Calculated properties

gaseous Mo(HCOO)(OH)F2
functional: ωB97X-D3(BJ)
net dipole moment: 4.22 D

dissociation of adsorbed CFO into adsorbed CF and O on Rh(211)
functional: rev-vdW-DF2
remark: not checked against measurements
reaction energy at infinite separation of the adsorbed species: -0.09 eV